{"formula": "Cs2GeCl4", "sg": "Pnma", "xc": "DD-r2SCANH with spin-orbit coupling", "calculated band gap [eV]": 5.63}